First-principles data

Calculations on WCrSi4 in P4/mmm, #123 with DFT (r2SCAN) yield a permittivity at 633 nm (ε1) of 22 and a permittivity at 633 nm (ε2) of 9.6.
With DFT (r2SCAN), we obtain for NbPd2 in I4/mmm, #139 a permittivity at 633 nm (ε1) of 14 and a permittivity at 633 nm (ε2) of 21.